Simulation summary

[LAK with a full core hole on r2SCAN geometries] amorphous InGaZnO4 of low density (5.53 g/cm³), O atom (neighbours Ga at 1.81 Å (which has 4 O), Ga at 1.90 Å (4 O), In at 2.14 Å (6 O)), defect-free, quenched sample 1, 1 eV broadening, energy scale calibrated to ZnO's measured peak (remark: not checked against measurements; a learned potential made the glass): σ_peak (O K-edge absorption, 1st of 4 peaks) = 0.88 Mb, peak absorption cross section at the oxygen K edge (2nd peak out of 4) = 1.10 Mb, peak absorption cross section σ_peak at the oxygen K edge (3rd peak out of 4) = 0.72 Mb, oxygen K-edge X-ray absorption cross section at peak 4 of 4 = 0.33 Mb